{"compound": "hafnium oxide (HfO₂)", "space_group": "Pca2₁, No. 29", "system": "Sr dopant on a Hf site adjacent to a N dopant on an O site, charge 0, spin 1/2, on the O site with 3 Hf at a mean 2.10 Å, about C1 symmetry, nucleus: Sr with 7 O at 2.34 to 2.92 Å and 1 N at 2.71 Å, part of the defect, 2.71 Å from the atom with the most spin", "method": "DFT-HSE06", "remark": "the electron may be partly the host's own; the isotropic part lacks core polarization", "a_iso(⁸⁷Sr) [MHz]": 0.47, "dipolar hyperfine coupling constant T of ⁸⁷Sr (A∥ = a_iso + 2T) [MHz]": -0.34}